- SrPd2Si2 (I4/mmm, no. 139): r2SCAN+rVV10 ρ_calc 6.47 g/cm^3, formation energy with respect to competing phases -18 meV/atom, E_coh per atom 4.86 eV/atom, total DOS at the Fermi energy 0.54 per eV per atom
- LiLaBi (P63/mmc, no. 194): r2SCAN+rVV10 (remark: the magnetic order is undecided) net magnetization 0.15 μB per atom